compound; space group; method; result
La2FeS4; I-4m2; r2SCAN+rVV10; "maximum local moment m_max 3.24 μ_B; magnetization 0.00 T; abs(P(E_F)) 0.00 %; min(E_non-FM) − E_FM -86 meV per magnetic atom"
Cu5MgO8; I-4m2; r2SCAN+U; "maximum local moment m_max 0.99 μ_B; magnetization 0.00 T"